Cu(111) (clean surface), surface Cu atom (bonded to 9 Cu, and to S of the adsorbate; 0.1 Å above the adsorbate-free surface's top heavy atom) beside intact adsorbed MeSH, adsorbate coverage of 1.14 per nm²; PBEsol ΔSCF on r²SCAN+rVV10 geometries (remark: its lab check passed, but had no case like this); BE(Cu 2p3/2) relative to the Fermi edge with single-line experimental calibration: 932.81 eV; Cu 2p3/2 binding energy shift relative to the substrate peak: 0.00 eV